| Formula | Case | Method | Number of surviving O vacancies | Number of surviving Si vacancies | Number of surviving interstitials, off-site atoms and antisites | Like-atom replacement count | Final PKA distance d_final from its starting site [Å] |
|---|---|---|---|---|---|---|---|
| SiO2 | knocked-on oxygen atom, α-quartz phase, one run, 13.1 eV primary knock-on atom with 2 bonds to Si, 180 atoms, T = 0 K, initial velocity along [-0.78 1 -0.22 -0.16] at 89° to one of its bond vectors, aimed 0.8 Å off the O atom 3.5 Å ahead | r²SCAN molecular dynamics | 1 | 0.00 | 3 | 0.00 | 3.2 |